Computed values

## vacant O site near the interface of amorphous Al₂O₃ on bixbyite-phase In₂O₃(001), a-Al₂O₃ side, 4.0 Å from interface 1, site with 3 Al nearest neighbors
TASK results
remark: one site in one model; shallow levels aren't counted; includes a wider rearrangement of the stack; a lower structure may be missing
energetically favored defect charge across the full bandgap of bixbyite In₂O₃: 2 e